First-principles data

crystal	case	theory	remark	normalised weight w_O at the valence band edge	normalised weight w_Ti at the valence band edge	Ti contribution to the conduction band minimum	O contribution to the conduction band minimum
TiO$_2$ (rutile)	(100) film coherently strained to MoO$_2$, space group C2	r2SCAN+rVV10	not checked against measurements	0.92	0.08	0.92	0.08